| Compound | Symmetry | System | Theory | Remark | Result |
|---|---|---|---|---|---|
| Sn3SeTe2 | P-3m1 | (11-20) surface, 8.7 Å film | HSE06 | - | IP 4.82 eV |
| AuI | C2/m | sheet, 4 layers | r2SCAN+D3(BJ) | - | theoretical energy gap 1.54 eV |
| Hf3TaS2Se6 | P2/m | neutral Se-on-S antisite defect, 36-atom cell | vdW-DF-C09 | - | average DOS within approximately ±0.4 eV of the Fermi level 0.311 states/eV per atom |
| Hf4Zr3C2N5 | I4mm | - | PBEsol | - | average DOS within approximately ±0.4 eV of the Fermi level 0.267 states/eV per atom; G_VRH 179.0 GPa; Hill-averaged Young's modulus 439.5 GPa; elastic stiffness constant C11 499.1 GPa; elastic stiffness constant C12 200.2 GPa; elastic stiffness constant C13 109.6 GPa |
| WMoRu3Co3 | P-6m2 | - | HSE12 | - | average DOS within approximately ±0.4 eV of the Fermi level 0.351 states/eV per atom |
| NbRh2Al3 | P4/mmm | (110) surface, 10.4 Å film | r2SCAN+SOC | - | average DOS within approximately ±0.2 eV of the Fermi level 0.559 states/eV per atom |
| La2CuO4 | Cmce | Cr substituting for Cu, 1 in 4 | r2SCAN | - | cell parameter a 5.395 angstrom; b-axis lattice constant 12.85 angstrom; c lattice constant 5.573 angstrom; average of the 4 shortest interatomic distances from the doping site 1.932 angstrom; per-atom volume change ΔV/V_0 1.354 % |
| Hf2ZrAgN | P4/mmm | neutral Hf-on-Zr antisite, 30-atom cell | HSE06 | - | average DOS within approximately ±0.4 eV of the Fermi level 0.365 states/eV per atom |
| Nb4AlC3 | P63/mmc | - | rev-vdW-DF2 | - | average DOS within approximately ±0.4 eV of the Fermi level 0.308 states/eV per atom |
| Hf2MoGa5 | I4/mmm | neutral vacancy on the Mo sublattice, 32-atom cell, from the pure elements | r2SCAN | - | defect formation energy 0.10 eV |
| Sc4Ge2O | I4/mmm | - | PBEsol | - | average volume per atom 17.6 Å³/atom |
| Ba2Pt6GeAs | R-3m | - | PBEsol | - | elastic stiffness constant C33 158.6 GPa; elastic stiffness constant C44 20.85 GPa; Poisson's ratio (Voigt–Reuss–Hill average) 0.384; longitudinal acoustic velocity (polycrystalline average) 3.612 km s⁻¹; v_t (polycrystal) 1.569 km s⁻¹; Debye temperature (elastic) 190.3 K |
| V2NiCu | P4/mmm | (110) surface, 7.0 Å film | MACE-MPA-0 (machine-learned potential) | - | γ_surf 2.12 J/m² |
| Cd2P3I | C2/c | (010) surface, 13.9 Å film | BEEF-vdW | doubtful: it includes the strain energy of another functional's geometry | γ_surf 0.75 J/m² |
| ordered Mg0.5Zn0.5Pb2SnSe2S2 | Pm | - | AM05 | doubtful: it includes the strain energy of another functional's geometry | E_mix (ref. MgPb2SnSe2S2 and ZnPb2SnSe2S2, both P21/m) 1.089 meV/atom |
| SnSi10C | Pm | neutral C vacancy, 48-atom cell | SOGGA11-X | doubtful | theoretical max. energy gap near E_F 1.810 eV; theoretical electronic gap between occupied and empty levels 1.810 eV; net spin magnetic moment per cell 0.002 Bohr magnetons |